Relaxed structures from a DFT study of Co at the coincidence interface of Mo(110) with β-Si3N4(0001)

They can include metastable forms and reference structures, such as a clean host or a free molecule. Learned potentials proposed many of the starting structures, and made any amorphous part.

A slab (CoMo90N64Si48, net moment 3.1 μB), relaxed in r2SCAN with the first 43 atoms held:
203
Lattice="0 7.7175 0 -13.6428 0 0 0 0 36.51" pbc="T T F"
N -2.222 1.028 15.489
N -11.529 1.501 15.456
N -6.637 1.457 15.515
Si -1.19 2.458 15.539
N -9.056 4.964 15.523
N -4.761 5.199 15.489
N -13.46 5.405 15.544
Si -8.401 1.648 15.637
Si -4.013 3.615 15.604
N -2.261 3.849 15.639
Si -1.586 5.47 15.646
Si -10.848 7.625 15.613
Si -7.99 6.339 15.655
N -9.079 0.025 15.752
Si -12.052 2.371 16.849
Si -2.784 0.249 16.934
Si -5.623 1.343 16.92
N -0.108 2.521 16.851
Si -5.175 6.053 16.932
N -4.514 7.683 16.855
N -8.998 2.539 17.006
N -4.45 2.666 16.996
N -11.335 4.028 17.02
Si -9.538 4.213 17.011
Si -12.49 5.491 16.966
N -6.906 6.341 17.044
N -11.491 6.929 17.059
N -2.11 6.243 17.164
Mo -10.009 7.399 18.808
Mo -0.08 2.378 18.908
Mo -10.734 2.497 18.911
Mo -8.019 2.453 18.875
Mo -2.741 2.455 18.899
Mo -0.84 5.131 18.929
Mo -3.559 5.167 18.913
Mo -12.633 7.645 18.93
Mo -7.268 7.608 18.887
Mo -5.392 2.706 18.978
Mo -6.336 5.132 18.998
Mo -1.684 7.586 19.049
Mo -4.545 7.692 19.109
Mo -11.815 4.852 19.179
Mo -9.018 5.067 19.243
Co -0.259 1.169 6.606
N -2.313 4.289 6.628
N -9.193 0.093 6.742
N -1.776 0.003 6.822
Si -11.032 7.569 6.848
N -11.955 1.298 6.927
N -6.676 1.483 6.91
Si -0.768 3.537 6.943
N -9.157 4.978 6.929
N -4.908 5.332 6.86
Si -3.944 4.075 7.111
N -0.025 5.141 7.094
Si -1.579 5.975 7.088
Si -8.261 1.479 7.162
Si -8.353 6.347 7.166
N -4.569 0.069 8.218
Si -5.606 1.494 8.206
Si -5.347 6.172 8.23
Si -2.809 0.073 8.299
Si -12.095 2.283 8.311
N -0.248 2.58 8.347
N -4.416 2.861 8.261
N -11.404 3.881 8.26
Si -9.638 4.104 8.272
N -8.973 2.457 8.37
Si -12.455 5.278 8.36
N -7.117 6.414 8.365
N -11.42 6.692 8.359
N -2.289 6.18 8.629
N -2.265 0.992 9.717
N -4.891 5.27 9.748
N -9.119 0.03 9.775
N -11.645 1.43 9.771
N -6.587 1.532 9.75
Si -8.364 1.648 9.822
Si -1.27 2.42 9.773
Si -4.066 3.703 9.784
N -2.297 3.821 9.818
N -9.121 4.895 9.796
N -13.436 5.324 9.845
Si -8.079 6.317 9.838
Si -10.893 7.554 9.788
Si -1.568 5.406 9.926
N -4.571 0.009 11.188
Si -2.809 0.179 11.191
Si -5.612 1.438 11.188
Si -12.124 2.285 11.202
N -0.25 2.415 11.203
N -4.546 2.84 11.219
N -11.398 3.89 11.233
Si -9.634 4.076 11.234
Si -5.308 6.12 11.197
N -8.871 2.482 11.259
Si -12.435 5.315 11.262
N -7.073 6.316 11.26
N -2.059 6.306 11.325
N -11.373 6.726 11.257
N -2.288 1.027 12.634
N -11.608 1.447 12.639
N -6.602 1.466 12.648
Si -1.234 2.443 12.649
N -4.817 5.256 12.643
N -9.092 0.033 12.731
Si -8.364 1.639 12.704
Si -4.036 3.671 12.673
N -2.274 3.862 12.705
N -9.106 4.915 12.678
N -13.426 5.347 12.709
Si -8.049 6.327 12.717
Si -10.85 7.573 12.695
Si -1.557 5.469 12.751
N -4.566 0.001 14.108
Si -2.806 0.192 14.076
Si -5.611 1.426 14.082
Si -12.102 2.324 14.05
N -0.223 2.448 14.068
N -8.861 2.484 14.149
N -4.526 2.811 14.115
N -11.38 3.932 14.148
Si -9.605 4.088 14.126
Si -12.421 5.354 14.129
Si -5.285 6.102 14.088
N -7.044 6.316 14.153
N -2.078 6.308 14.182
N -11.357 6.759 14.162
Mo -11.741 1.157 21.085
Mo -9.004 1.202 21.11
Mo -1.758 3.776 21.105
Mo -13.568 6.318 21.148
Mo -6.294 1.241 21.184
Mo -3.562 1.245 21.162
Mo -0.847 1.193 21.209
Mo -12.668 3.71 21.194
Mo -7.189 3.77 21.233
Mo -4.474 3.813 21.184
Mo -10.841 6.347 21.191
Mo -2.661 6.338 21.179
Mo -8.093 6.413 21.231
Mo -5.404 6.361 21.187
Mo -9.902 3.725 21.252
Mo -13.573 2.465 23.394
Mo -10.839 2.469 23.404
Mo -8.106 2.48 23.422
Mo -5.372 2.493 23.408
Mo -2.656 2.498 23.402
Mo -11.758 5.055 23.41
Mo -9.029 5.064 23.431
Mo -6.299 5.059 23.419
Mo -3.564 5.067 23.401
Mo -0.835 5.051 23.394
Mo -12.654 7.619 23.407
Mo -9.943 7.636 23.399
Mo -7.205 7.643 23.4
Mo -4.472 7.64 23.413
Mo -1.747 7.632 23.392
Mo -11.753 1.196 25.629
Mo -9.022 1.2 25.642
Mo -6.293 1.206 25.641
Mo -3.561 1.204 25.63
Mo -0.835 1.201 25.624
Mo -12.66 3.77 25.632
Mo -9.934 3.77 25.634
Mo -7.201 3.775 25.643
Mo -4.472 3.778 25.641
Mo -1.744 3.772 25.627
Mo -13.573 6.344 25.63
Mo -10.842 6.346 25.643
Mo -2.652 6.346 25.633
Mo -8.115 6.35 25.645
Mo -5.382 6.354 25.639
Mo -13.571 2.486 27.871
Mo -10.843 2.489 27.879
Mo -8.116 2.488 27.88
Mo -5.381 2.486 27.879
Mo -2.653 2.486 27.873
Mo -11.753 5.058 27.874
Mo -9.022 5.063 27.883
Mo -6.293 5.059 27.88
Mo -3.564 5.059 27.875
Mo -0.836 5.059 27.875
Mo -12.663 7.633 27.875
Mo -9.936 7.632 27.878
Mo -7.203 7.635 27.881
Mo -4.475 7.631 27.877
Mo -1.747 7.631 27.874
Mo -11.756 1.202 30.003
Mo -9.025 1.203 30.006
Mo -6.293 1.2 30.003
Mo -3.561 1.202 30.005
Mo -0.837 1.203 30.004
Mo -12.66 3.775 30.005
Mo -9.936 3.773 30.005
Mo -7.201 3.775 30.004
Mo -4.469 3.775 30.003
Mo -1.742 3.775 29.999
Mo -13.572 6.346 30.002
Mo -10.843 6.349 30.007
Mo -8.116 6.345 30.005
Mo -5.383 6.347 30.004
Mo -2.654 6.348 30.001

A slab (CoMo90N64Si48, net moment 1.1 μB), relaxed in r2SCAN with the first 43 atoms held:
203
Lattice="0 7.7175 0 -13.6428 0 0 0 0 36.51" pbc="T T F"
N -2.222 1.028 15.489
N -11.529 1.501 15.456
N -6.637 1.457 15.515
Si -1.19 2.458 15.539
N -9.056 4.964 15.523
N -4.761 5.199 15.489
N -13.46 5.405 15.544
Si -8.401 1.648 15.637
Si -4.013 3.615 15.604
N -2.261 3.849 15.639
Si -1.586 5.47 15.646
Si -10.848 7.625 15.613
Si -7.99 6.339 15.655
N -9.079 0.025 15.752
Si -12.052 2.371 16.849
Si -2.784 0.249 16.934
Si -5.623 1.343 16.92
N -0.108 2.521 16.851
Si -5.175 6.053 16.932
N -4.514 7.683 16.855
N -8.998 2.539 17.006
N -4.45 2.666 16.996
N -11.335 4.028 17.02
Si -9.538 4.213 17.011
Si -12.49 5.491 16.966
N -6.906 6.341 17.044
N -11.491 6.929 17.059
N -2.11 6.243 17.164
Mo -10.009 7.399 18.808
Mo -0.08 2.378 18.908
Mo -10.734 2.497 18.911
Mo -8.019 2.453 18.875
Mo -2.741 2.455 18.899
Mo -0.84 5.131 18.929
Mo -3.559 5.167 18.913
Mo -12.633 7.645 18.93
Mo -7.268 7.608 18.887
Mo -5.392 2.706 18.978
Mo -6.336 5.132 18.998
Mo -1.684 7.586 19.049
Mo -4.545 7.692 19.109
Mo -11.815 4.852 19.179
Mo -9.018 5.067 19.243
Co -0.226 1.134 6.607
N -2.309 4.279 6.628
N -9.201 0.092 6.737
N -1.765 7.715 6.821
N -11.931 1.317 6.933
N -6.681 1.477 6.912
N -9.16 4.978 6.928
N -4.903 5.329 6.858
Si -11.037 7.578 6.853
Si -0.765 3.537 6.952
Si -3.942 4.069 7.109
N -0.023 5.137 7.096
Si -1.577 5.971 7.088
Si -8.267 1.479 7.16
Si -8.357 6.348 7.164
N -4.568 0.067 8.214
Si -5.608 1.491 8.205
Si -5.346 6.17 8.227
Si -2.806 0.071 8.297
Si -12.09 2.29 8.318
N -0.247 2.574 8.346
N -4.418 2.859 8.261
N -11.403 3.887 8.267
Si -9.638 4.106 8.273
N -8.974 2.458 8.37
Si -12.454 5.281 8.363
N -7.118 6.413 8.362
N -11.423 6.697 8.359
N -2.291 6.176 8.627
N -2.263 0.989 9.715
N -6.587 1.53 9.749
N -4.892 5.269 9.746
N -9.118 0.031 9.772
N -11.643 1.433 9.774
Si -8.364 1.649 9.821
Si -1.27 2.418 9.773
Si -4.068 3.701 9.783
N -2.297 3.819 9.816
N -9.12 4.896 9.796
N -13.437 5.326 9.846
Si -8.077 6.317 9.837
Si -10.892 7.556 9.79
Si -1.57 5.405 9.926
N -4.571 0.008 11.186
Si -2.809 0.178 11.191
Si -5.612 1.438 11.188
Si -12.124 2.286 11.205
N -0.249 2.415 11.203
N -4.547 2.839 11.218
N -11.398 3.892 11.235
Si -9.634 4.077 11.235
Si -5.308 6.12 11.197
N -8.87 2.483 11.258
Si -12.435 5.316 11.263
N -7.073 6.317 11.259
N -2.06 6.305 11.324
N -11.373 6.727 11.257
N -2.288 1.027 12.633
N -11.607 1.448 12.64
N -6.602 1.466 12.648
Si -1.234 2.443 12.649
N -4.817 5.256 12.642
N -9.092 0.033 12.729
Si -8.364 1.64 12.704
Si -4.037 3.671 12.673
N -2.274 3.862 12.703
N -9.106 4.915 12.678
N -13.426 5.348 12.71
Si -8.049 6.328 12.717
Si -10.849 7.574 12.696
Si -1.557 5.469 12.751
N -4.566 0.001 14.107
Si -2.806 0.192 14.077
Si -5.611 1.426 14.082
Si -12.102 2.324 14.052
N -0.223 2.449 14.068
N -8.861 2.484 14.149
N -4.526 2.811 14.115
N -11.38 3.932 14.148
Si -9.604 4.088 14.126
Si -12.422 5.354 14.129
Si -5.285 6.102 14.089
N -7.044 6.316 14.152
N -2.078 6.308 14.181
N -11.357 6.759 14.161
Mo -11.741 1.157 21.085
Mo -9.004 1.202 21.11
Mo -1.758 3.776 21.105
Mo -13.568 6.318 21.148
Mo -6.294 1.241 21.183
Mo -3.562 1.245 21.162
Mo -0.847 1.193 21.208
Mo -12.668 3.71 21.194
Mo -7.189 3.77 21.232
Mo -4.474 3.813 21.184
Mo -10.841 6.347 21.191
Mo -2.661 6.339 21.179
Mo -8.093 6.414 21.231
Mo -5.403 6.361 21.187
Mo -9.902 3.725 21.252
Mo -13.573 2.465 23.394
Mo -10.839 2.469 23.404
Mo -8.106 2.48 23.422
Mo -5.372 2.493 23.408
Mo -2.655 2.499 23.402
Mo -11.758 5.055 23.41
Mo -9.029 5.064 23.431
Mo -6.299 5.059 23.419
Mo -3.564 5.067 23.401
Mo -0.835 5.051 23.394
Mo -12.654 7.619 23.407
Mo -9.943 7.637 23.399
Mo -7.205 7.643 23.4
Mo -4.472 7.64 23.413
Mo -1.747 7.632 23.392
Mo -11.753 1.196 25.629
Mo -9.022 1.201 25.642
Mo -6.293 1.206 25.641
Mo -3.561 1.204 25.63
Mo -0.835 1.201 25.624
Mo -12.66 3.77 25.632
Mo -9.934 3.77 25.634
Mo -7.201 3.775 25.643
Mo -4.472 3.778 25.641
Mo -1.744 3.772 25.627
Mo -13.573 6.344 25.63
Mo -10.842 6.346 25.643
Mo -2.652 6.346 25.633
Mo -8.115 6.351 25.645
Mo -5.382 6.355 25.639
Mo -13.571 2.486 27.871
Mo -10.843 2.489 27.879
Mo -8.116 2.488 27.88
Mo -5.381 2.487 27.879
Mo -2.653 2.486 27.873
Mo -11.753 5.059 27.874
Mo -9.022 5.063 27.883
Mo -6.293 5.06 27.88
Mo -3.564 5.059 27.875
Mo -0.836 5.059 27.875
Mo -12.663 7.633 27.875
Mo -9.936 7.633 27.878
Mo -7.203 7.635 27.881
Mo -4.475 7.631 27.877
Mo -1.747 7.632 27.874
Mo -11.756 1.202 30.003
Mo -9.025 1.204 30.006
Mo -6.293 1.2 30.003
Mo -3.561 1.203 30.005
Mo -0.836 1.203 30.004
Mo -12.66 3.775 30.005
Mo -9.936 3.773 30.005
Mo -7.201 3.775 30.004
Mo -4.469 3.775 30.003
Mo -1.742 3.775 29.999
Mo -13.572 6.346 30.002
Mo -10.843 6.349 30.007
Mo -8.116 6.345 30.005
Mo -5.383 6.347 30.004
Mo -2.654 6.349 30.001
